Simulation summary

Ge–H bond oxidation in Ge(OH)3-H by aqueous H2O2 (3 additional explicit water molecules, 1 M etchant, stepwise oxidation) was studied in ωB97M-V/SMD//B3LYP-D4 (remark: this method missed its lab check; probably too high, as this functional overestimates saddles with a long O-O bond), where its Gibbs free energy of TS2 (H–O bond formation, Ge–H and O–O bond cleavage) relative to the separated reactants at 25 °C equals 139.9 kJ mol⁻¹.